amorphous HfAl₂O₅ network, reaction Hf-O + HF → Hf-F + H-O of one molecule with one Hf-O bond, at one 2.07 Å bond picked for a low product, with the attacked Hf bonded to 7 O, and the leaving O to 2 Al and 1 Hf at angles of 103° and 104° to the bond, before the molecule comes by r2SCAN+rVV10 (remark: a learned potential made the glass) => Bader effective charge of the Hf being attacked 2.62 e, Bader charge on the leaving O atom -1.53 e
amorphous HfSiO₄ network, reaction Hf-O + H2 → Hf-H + H-O of one molecule with one Hf-O bond, pre-reaction complex at one 2.1 Å bond chosen for its low TS energy, attacked Hf coordinated by 5 O, leaving O by 3 Hf at 97° and 108° to that bond by r2SCAN+rVV10 (remark: a learned potential made the glass) => Bader effective charge of the Hf being attacked 2.61 e, Bader charge on the leaving O atom -1.28 e, partial charge (Bader) on the attacking H of the molecule -0.01 e, Bader charge q(H) of the transferred atom 0.02 e